DFT results

| compound | case | functional | remark | O 1s binding energy shift in the initial-state approximation, relative to the O mean in the pristine film [eV] | O 1s binding energy shift without final-state effects, relative to the same atom in the absence of the defect [eV] |
|---|---|---|---|---|---|
| amorphous InGaZnO4 (cooled at 270 K/ps) | O atom (bonded to 2 In and 2 Zn; 3.61 Å from the defect) at an O vacancy (charge +2; the missing O was bonded to 1 In, 1 Ga and 1 Zn; nearest metals In at 2.6 Å, Zn at 2.7 Å, Zn at 2.8 Å, Ga at 2.9 Å and In at 3.1 Å) | r²SCAN | not checked against measurements; a learned potential made the glass; includes a lasting rearrangement of the glass; without the cell's charged background, about 0.2 eV higher per unit of positive charge; with the core hole its sign may differ | 0.10 | 0.09 |